First-principles data

Crystal  Case  Functional  Remark  O 1s binding energy shift in the initial-state approximation, relative to the O mean in the pristine film [eV]  O 1s BE shift (initial state only, same atom, defective minus pristine) [eV]
amorphous InGaZnO4  O atom (bonded to 2 In and 1 Ga; 3.59 Å from the defect) at interstitial H (charge -1; as H on metal; nearest metals Ga at 1.8 Å, In at 1.9 Å, Ga at 2.7 Å, Zn at 3.0 Å and In at 3.1 Å)  r2SCAN  not checked against measurements; a learned potential made the glass; usually not the lowest form at this charge; without the cell's charged background, about 0.2 eV higher per unit of positive charge; with the core hole its sign may differ  0.10  -0.16